Calculated properties

[DFT-r2SCAN] Zr4CN3 in No. 164: lattice parameter a = 3.210 Å, cell parameter along the c axis = 11.05 Å, crystal density = 7.058 g/cm3, average nearest-neighbor distance = 2.293 Å, separation of the closest pair of atoms = 2.287 Å
[r2SCAN+D4+SOC] permingeatite (Cu3SbSe4), bismuth substituting for copper (site 2 of 2), substitution level 1/24: electronic DOS in a window of about ±0.4 eV centered on the Fermi energy = 0.362 states/eV per atom